DFT results

compound; space group; functional; shortest N–neighbor distance in the first coordination shell [Å]; longest N bond length in the first coordination shell [Å]
B2NP; Cm; r2SCAN+D3(BJ); 1.515; 1.545